We ran PBEsol on HSE06 geometries on Al replacing Mg neighboring N replacing O (AlMg–NO) in magnesia (Fm3̄m) (charge +1, spin 1/2, about C2v symmetry, nucleus: Mg with 5 O at 2.10 to 2.11 Å and 1 N at 2.24 Å, 2.24 Å from the atom with the most spin) (remark: the isotropic part lacks core polarization) and found that its isotropic part of the ²⁵Mg hyperfine tensor is 2.13 MHz and its anisotropic ²⁵Mg hyperfine coupling constant b (A∥ = a + 2b) is -0.15 MHz.